Computed values

Task: estimate the PBEsol on HSE06 geometries result for a nearest-neighbor Ti_Al–Hf_Al pair in wurtzite aluminum nitride (charge +1, spin 1/2, about Cs symmetry, nucleus: Al with 4 N at 1.86 to 1.89 Å, 3.24 Å from the atom with the most spin, mean of 2 alike).
Answer: quadrupole coupling eQVzz/h of ²⁷Al -3.22 MHz and net spin on the atom (in its Voronoi cell) 0.007 electrons